Task: estimate the PBEsol result for a neutral Al vacancy (V(Al)) (site 2 of 2) in tetragonal La5InAl4 (P4/mmm) (40 atoms per supercell, pure elements as reference).
Answer: defect formation energy 1.11 eV

Q: What does r2SCAN give for a neutral O interstitial defect (O(i)) in trigonal HgZn3Se3Te (P3m1) (32 atoms per supercell, pure elements as reference)?
A: The defect formation energy is 0.38 eV.

Task: estimate the HSE06 result for a neutral Hf vacancy (V(Hf)) in orthorhombic HfTi3Si4 (Pmc2_1) (32 atoms per supercell, pure elements as reference) (remark: doubtful: it includes the strain energy of another functional's geometry).
Answer: defect formation energy 3.74 eV

Task: estimate the PBEsol result for a neutral Ge-on-Pd antisite in IrPdGe2 (Pmn21) (32-atom cell, from the pure elements).
Answer: defect formation energy 2.34 eV

Q: What does AM05 give for a neutral Pd vacancy (V(Pd)) in rhombohedral BaPdGe2 (R-3m) (52 atoms per supercell, pure elements as reference) (remark: doubtful: it includes the strain energy of another functional's geometry)?
A: The defect formation energy is 1.87 eV.

Task: estimate the MS-PBEl result for a neutral La self-interstitial (La(i)) in tetragonal La2Rh2Au (P4/mbm) (30 atoms per supercell, pure elements as reference) (remark: doubtful: it includes the strain energy of another functional's geometry).
Answer: defect formation energy 1.61 eV

Q: What does PET-OMat-S (machine-learned potential) give for a neutral Fe vacancy (V(Fe)) in tetragonal FeRh2Al3 (P4/mmm) (24 atoms per supercell, pure elements as reference)?
A: The defect formation energy is 1.05 eV.

Task: estimate the PBEsol result for a neutral Pt vacancy (V(Pt)) in beta-platinum dioxide (Pnnm) (24-atom host supercell, O-rich regime) (remark: doubtful).
Answer: defect formation energy 2.14 eV

Task: estimate the PBEsol result for a neutral In-on-La antisite (In(La)) in tetragonal LaAuIn5 (P4/mmm) (28 atoms per supercell, pure elements as reference).
Answer: defect formation energy 2.60 eV

Q: What does PBEsol give for a neutral H interstitial defect (H(i)) in orthorhombic Ga2AlN3 (C222_1) (48 atoms per supercell, pure elements as reference)?
A: The defect formation energy is 2.84 eV.

Q: What does r2SCAN give for a neutral In vacancy (V(In)) (site 2 of 3) in tetragonal ScInN2 (P4mm) (48 atoms per supercell, pure elements as reference) (remark: doubtful: a missing or small moment may come from starting with too little spin, or none)?
A: The defect formation energy is 4.91 eV.

Task: estimate the PBEsol result for a neutral Fe self-interstitial (Fe(i)) in orthorhombic Ti3Fe (Cmcm) (24-atom host supercell, Fe-rich regime).
Answer: defect formation energy 1.09 eV

Task: estimate the r2SCAN result for a neutral Fe vacancy in MgFeIr2 (Fm-3m) (32-atom cell, from the pure elements).
Answer: defect formation energy 3.83 eV

Q: What does r2SCAN give for a neutral Rh vacancy (V(Rh)) in hexagonal Ti2Ir3Rh3 (P-6m2) (24 atoms per supercell, pure elements as reference)?
A: The defect formation energy is 2.38 eV.

Task: estimate the r2SCAN result for a neutral Sb vacancy (V(Sb)) (site 6 of 6) in orthorhombic InGa7Sb8 (Pmm2) (32 atoms per supercell, pure elements as reference).
Answer: defect formation energy 3.24 eV

Task: estimate the r²SCAN+SOC result for a neutral In-on-Pt antisite (next to 4 In and 8 Pt) in WPt6In (P4/mmm) (32-atom cell, from the pure elements) (remark: doubtful: it includes the strain energy of another functional's geometry).
Answer: defect formation energy 0.91 eV

Task: estimate the r²SCAN+rVV10 result for a neutral Ti vacancy (V(Ti)) (site 7 of 9) in orthorhombic Ti13Si3 (Pmm2) (32-atom host supercell, Si-rich regime).
Answer: defect formation energy 1.25 eV

Q: What does PET-OMat-S (machine-learned potential) give for a neutral Al-on-Pd antisite in HfFePdAl (I-4m2) (32-atom cell, from the pure elements)?
A: The defect formation energy is 1.22 eV.

Q: What does BLYP give for a neutral Hf vacancy (V(Hf)) (6-fold site) in monoclinic Hf10PtSb5 (C2) (32 atoms per supercell, pure elements as reference) (remark: doubtful: it includes the strain energy of another functional's geometry)?
A: The defect formation energy is 0.51 eV.

Q: What does PET-OMAD-S (machine-learned potential) give for a neutral Ge vacancy (site 3 of 4) in CaGe2 (P-3m1) (36-atom cell, Ge-rich)?
A: The defect formation energy is 2.19 eV.

Q: What does HSE06 give for a neutral Ti interstitial in Ti3AgS6 (P-31c) (40-atom cell, from the pure elements) (remark: doubtful: it includes the strain energy of another functional's geometry)?
A: The defect formation energy is -0.88 eV.

Q: What does LDA give for a neutral H interstitial defect (H(i)) in tetragonal Ca2MnNi4As3 (P-4m2) (30 atoms per supercell, pure elements as reference) (remark: not the ground state; doubtful: it includes the strain energy of another functional's geometry)?
A: The defect formation energy is -0.67 eV.

Q: What does AM05 give for a neutral Se-on-S antisite (Se(S)) in trigonal TaPtSSe3 (P3m1) (24 atoms per supercell, pure elements as reference) (remark: doubtful: it includes the strain energy of another functional's geometry)?
A: The defect formation energy is 0.20 eV.

Q: What does r²SCAN+D4 give for a neutral Bi vacancy (V(Bi)) (next to 3 P and 3 S) in monoclinic Bi3PS3 (P2_1/m) (28 atoms per supercell, pure elements as reference) (remark: doubtful: it includes the strain energy of another functional's geometry)?
A: The defect formation energy is 3.37 eV.